Hf1 O4 Sn1 in P-42_1m
functional: DFT (PBEsol)
crystal density: 8.120 g/cm³
mean nearest-neighbour distance: 2.066 Å
lattice constant a: 4.793 Å
cell length c: 6.430 Å
average of the 6 shortest interatomic distances from the Sn site: 2.078 Å

Mg1 O8 Sc4 Zn1 in F-43m, +2.4% uniaxial strain along [001]
functional: DFT (r2SCAN)
crystal density: 3.901 g/cm³
mean nearest-neighbour distance: 2.056 Å
shortest bond length from Sc to its first coordination sphere: 2.109 Å
distance from Sc to its farthest first-shell neighbor: 2.143 Å
average lateral strain: -0.770 %

Ag1 Au2 Sn3 in P-3m1
functional: DFT (PBEsol)
crystal density: 10.55 g/cm³
mean nearest-neighbour distance: 2.801 Å
lattice constant a: 4.333 Å
cell length c: 16.61 Å
average of the 8 shortest interatomic distances from the Ag site: 2.856 Å

manganese gallium nitride in Pm-3m, -0.8% biaxial strain in the (001) plane
functional: DFT (PBEsol)
crystal density: 8.073 g/cm³
mean nearest-neighbour distance: 2.006 Å
shortest bond length from N to its first coordination sphere: 1.848 Å
distance from N to its farthest first-shell neighbor: 1.871 Å
εzz (z normal to the (001) plane): 0.427 %

Al2 Ga1 N3 in P3m1, P3m1 order with 33% unlike pairs
functional: DFT (PBEsol)
crystal density: 4.260 g/cm³
mean nearest-neighbour distance: 1.904 Å
lattice constant a: 3.135 Å
cell length c: 15.18 Å

Al1 Ga1 In2 P4 in R3m
functional: DFT (PBEsol)
crystal density: 4.104 g/cm³
mean nearest-neighbour distance: 2.418 Å
lattice constant a: 4.005 Å
cell length c: 39.34 Å
average of the 4 shortest interatomic distances from the P site: 2.456 Å

Cr7 N8 W1 in P3m1
functional: DFT (PBEsol)
crystal density: 8.367 g/cm³
mean nearest-neighbour distance: 1.989 Å
lattice constant a: 5.407 Å
cell length c: 5.172 Å
average of the 6 shortest interatomic distances from the Cr site: 2.024 Å

TiMoS2Se2 in P3m1
functional: PBE+D3(BJ)
crystal density: 5.329 g/cm³
mean nearest-neighbour distance: 2.451 Å
lattice constant a: 3.287 Å
cell length c: 12.19 Å
average of the 6 shortest interatomic distances from the Ti site: 2.472 Å

germanium(II) oxide in Pnma
functional: rev-vdW-DF2
crystal density: 4.567 g/cm³
mean nearest-neighbour distance: 1.940 Å
lattice constant a: 9.096 Å
cell length b: 3.031 Å
cell length c: 4.675 Å
average of the 3 shortest interatomic distances from the O site: 1.960 Å

CuNi2O4 in Fd-3m, -0.8% biaxial strain in the (001) plane
functional: DFT (PBEsol)
crystal density: 6.183 g/cm³
mean nearest-neighbour distance: 1.914 Å
shortest bond length from O to its first coordination sphere: 1.911 Å
distance from O to its farthest first-shell neighbor: 1.934 Å

tin in P6_3/mmc
functional: DFT (PBEsol)
crystal density: 5.657 g/cm³
mean nearest-neighbour distance: 2.824 Å
lattice constant a: 4.618 Å
cell length c: 15.09 Å
average of the 4 shortest interatomic distances from the Sn site: 2.829 Å
observed: Sn (β (white), I41/amd): density 7290 kg/m³ (293 K)

Cu1 K1 N2 Te1 in P-4m2
functional: DFT (PBE)
crystal density: 4.321 g/cm³
mean nearest-neighbour distance: 2.358 Å
lattice constant a: 4.022 Å
cell length c: 6.137 Å
average of the 4 shortest interatomic distances from the Te site: 2.213 Å

Ta2O5 in Cmmm
functional: DFT (PBEsol)
crystal density: 7.584 g/cm³
lattice constant a: 3.845 Å
cell length b: 13.02 Å
cell length c: 3.865 Å
observed: Ta2O5 (α, tetragonal): density 8.53 g/cm³ (X-ray)

bcc gold
functional: DFT (PBE)
crystal density: 18.21 g/cm³
mean nearest-neighbour distance: 2.857 Å
lattice constant a: 3.299 Å
average of the 6 shortest interatomic distances from the Au site: 2.857 Å
observed: Au (fcc, Fm-3m): density 19.32 g/cm³ (273 K)

Cl1 Cu1 Mg1 P1 in I-4m2
functional: DFT (PBE)
crystal density: 3.396 g/cm³
mean nearest-neighbour distance: 2.498 Å
lattice constant a: 4.942 Å
cell length c: 12.36 Å
average of the 2 shortest interatomic distances from the P site: 2.495 Å

ordered In0.75Al0.25N in P3m1
functional: DFT (PBE)
crystal density: 6.072 g/cm³
mean nearest-neighbour distance: 2.068 Å
lattice constant a: 3.457 Å
cell length c: 11.29 Å
average of the 4 shortest interatomic distances from the Al site: 2.017 Å

Ag3 Na1 S2 in Ibam
functional: DFT (PBEsol)
crystal density: 5.035 g/cm³
mean nearest-neighbour distance: 2.401 Å
lattice constant a: 6.227 Å
cell length b: 12.27 Å
cell length c: 7.094 Å
average of the 4 shortest interatomic distances from the Na site: 2.724 Å

In6 N1 Sb5 in P31m
functional: DFT (r2SCAN)
crystal density: 5.872 g/cm³
mean nearest-neighbour distance: 2.551 Å
lattice constant a: 7.675 Å
cell length c: 7.271 Å
average of the 4 shortest interatomic distances from the Sb site: 2.842 Å

cubic gallium(III) nitride, +1.5% uniaxial strain along [001]
functional: DFT (PBE)
crystal density: 5.878 g/cm³
mean nearest-neighbour distance: 1.973 Å
shortest bond length from Ga to its first coordination sphere: 1.973 Å
distance from Ga to its farthest first-shell neighbor: 1.973 Å
average lateral strain: -0.499 %
observed: unstrained GaN (zinc blende, F-43m): density 6.02 g/cm³ (300 K, X-ray density)

B1 C1 V1 in P-6m2
functional: DFT (LDA)
crystal density: 5.587 g/cm³
mean nearest-neighbour distance: 1.828 Å
lattice constant a: 2.751 Å
cell length c: 3.345 Å
average of the 12 shortest interatomic distances from the V site: 2.306 Å

tetragonal BTO
functional: DFT (PBEsol)
crystal density: 6.071 g/cm³
mean nearest-neighbour distance: 2.092 Å
lattice constant a: 3.968 Å
average of the 8 shortest interatomic distances from the Ba site: 2.796 Å
observed: density 6 g/cm³ (perovskite, approximate), a = 4.01 Å

H2 Nb1 O6 Sb1 in R-3
functional: DFT (PBE)
crystal density: 5.690 g/cm³
mean nearest-neighbour distance: 1.569 Å
lattice constant a: 4.680 Å
cell length c: 14.43 Å
mean first-shell distance ⟨R⟩ for the H site: 1.931 Å

Li2 Mg1 Sn1 in P4/mmm
functional: DFT (PBE)
crystal density: 3.356 g/cm³
mean nearest-neighbour distance: 2.945 Å
lattice constant a: 4.576 Å
cell length c: 3.708 Å
average of the 12 shortest interatomic distances from the Sn site: 3.042 Å

Mo1 S4 Sn1 in P2/m
functional: r²SCAN+rVV10
crystal density: 4.540 g/cm³
mean nearest-neighbour distance: 2.443 Å
lattice constant a: 5.631 Å
cell length b: 3.458 Å
cell length c: 6.445 Å
conventional unit cell angle β: 91.69 degrees